Compound & Symmetry & Case & Theory & Remark & Electron effective mass m* [m_e] & experimental value \\
\hline
GaP & R-3m & - & PBE+D3(BJ) & - & 0.26 & GaP (F-43m): electron mass = 0.25 m_e (n-type, cyclotron mass, B along [100], pulsed-field cyclotron resonance) \\
MoW$_{3}$S$_{2}$Se$_{6}$ & - & nanosheet, biaxial strain ε$_{∥}$ = -1% & GFN1-xTB (tight binding) & - & 0.84 & - \\
Li$_{2}$SbAsO$_{6}$ & R-3, No. 148 & 100% unlike-species pairs, R-3 ordering & optB88-vdW & - & 0.48 & - \\
MgSn$_{2}$GeO$_{4}$ & Cm, No. 8 & under 2 GPa & rev-vdW-DF2 & - & 1.93 & - \\
ZrSiC2 & P63mc & - & PBE & - & 0.23 & - \\
BaPbHf$_{2}$O$_{6}$ & Cm, No. 8 & - & PBEsol & doubtful: it relaxed to a cell whose proportions differ from the given one's by over 8% & 0.95 & - \\
Mg$_{2}$CdZn$_{3}$Se$_{6}$ & P3m1, No. 156 & (11-20) biaxial strain, ε$_{∥}$ = +1%, ε$_{⊥}$ = 0 & WC & - & 0.11 & - \\
Mg$_{3}$WO$_{6}$ & R-3, No. 148 & - & WC & doubtful & 1.78 & - \\